Formula & Space group & Method & Calculated direct band gap [eV] & Calculated fundamental gap including spin–orbit effects [eV] \\
\hline
Rb2Se3 & Cmc21 & HSE06 & 1.67 & 1.55 \\